Within DFT (r2SCAN), AuCu4 (space group I4/mmm) is found to have a density of states within about 0.2 eV of the Fermi level of 0.296 states/eV per atom.